amorphous InGaZnO4, Zn atom (bonded to 4 O; 3.93 Å from the defect) at an O vacancy (charge 0; the missing O was bonded to 1 Ga and 3 Zn; nearest metals Zn at 1.7 Å, Zn at 1.8 Å, Ga at 1.8 Å, Zn at 2.6 Å and In at 3.4 Å); DFT (r2SCAN) (remark: not checked against measurements; a learned potential made the glass; with the core hole its sign may differ); initial-state Zn 1s core-level shift (CLS) from the mean Zn binding energy in the defect-free film: -0.45 eV; Zn 1s binding energy shift in the initial-state approximation, relative to the same atom without the defect: -0.14 eV
a-Ga-Zn-O (cation ratio Ga:Zn = 1:5), Zn atom (bonded to 3 O; to 4 O without the defect; 1.57 Å from the defect) at an O vacancy (charge 0; the missing O was bonded to 1 Ga and 3 Zn; nearest metals Zn at 1.3 Å, Zn at 1.6 Å, Zn at 1.8 Å, Ga at 2.3 Å and Zn at 3.3 Å); DFT (r2SCAN) (remark: not checked against measurements; a learned potential made the glass; with the core hole its sign may differ); initial-state Zn 1s core-level shift (CLS) from the mean Zn binding energy in the defect-free film: 0.61 eV; Zn 1s binding energy shift in the initial-state approximation, relative to the same atom without the defect: 0.77 eV